Simulation summary

| Crystal | Space group | Method | Remark | Result |
|---|---|---|---|---|
| Au1 Hf1 Zn11 | C2/m, no. 12 | DFT-r2SCAN | - | formation energy per atom -0.13 eV per atom |
| Co1 Pd1 Sb4 | P2/m, no. 10 | DFT-r2SCAN | - | ε2 at 0.5 eV excluding the intraband (Drude) term 29; ε2 at 0.75 eV excluding the intraband (Drude) term 22; ε2 at 1 eV excluding the intraband (Drude) term 18; ε2 at 1.25 eV excluding the intraband (Drude) term 24; ε2 at 1.5 eV excluding the intraband (Drude) term 29; ε2 at 2 eV excluding the intraband (Drude) term 35 |
| O5 Pa1 Tl1 V1 | C2/c, no. 15 | r2SCAN shifted to the HSE06 gap | - | theoretical E_onset − Eg 0.10 eV; direct absorption onset at α = 10 μm⁻¹ 2.44 eV; 589 nm absorption coefficient due to k-conserving transitions 0.00 per μm; theoretical maximum power conversion efficiency of a 0.5 μm thick solar cell from direct absorption 15.2 % |
| Al2 Mn1 Ti6 | P-62m, no. 189 | DFT-r2SCAN | - | total magnetic moment per atom 0.00 μ_B/atom |
| Al2 Co2 Ir1 Mn2 Rh1 | P-4m2, no. 115 | DFT-r2SCAN | - | bandgap calculated with spin–orbit coupling (SOC) 0.00 eV |
| Mg1 O10 V4 | Pmm2, no. 25 | r2SCAN+U | - | largest spin magnetic moment in an atom-centered sphere 0.70 μ_B; energy difference E_non-AM − EAM between the most stable non-altermagnetic and altermagnetic orders -2.4 meV per magnetic atom |
| Am1 Fe2 O6 Sr1 | Pmn21, no. 31 | r2SCAN+U | - | Am atomic magnetic moment μ(Am) 4.77 μ_B |
| Al1 Eu2 Li1 Si2 | Ibam, no. 72 | DFT-r2SCAN | - | total magnetic moment per atom 2.34 μ_B/atom |
| Au1 F12 Ta2 | P-1, no. 2 | r2SCAN+rVV10 | - | Js 0.055 T |
| Au2 In2 Sc1 | Pmmn, no. 59 | DFT-r2SCAN | - | per-atom electron population of the occupied Sc(3d) states 1.8; band center ε_3d − EF of occupied Sc states -2.50 eV; per-atom electron population of the occupied Au(5d) states 9.6; band center ε_5d − EF of occupied Au states -5.39 eV; per-atom electron population of the occupied In(5s) states 1.3; band center ε_5s − EF of occupied In states -5.97 eV |
| Ba2InZrSe5 | Cmc21 | r2SCAN+rVV10 | metallic, and in good metals electrons carry most of the heat | Pugh ratio (K/G) 1.86; vl 3.58 km/s; transverse wave speed cT 2.00 km/s; average speed of sound 2.23 km/s; Debye temperature θD 217 K; theoretical minimum κL 0.45 W/m-K |
| Ga1 Zn3 | I4/mmm, no. 139 | DFT-r2SCAN | - | width of the hyperbolic frequency range 0.00 eV; average interband contribution to Im(ε) in the 800–2500 nm range 35 |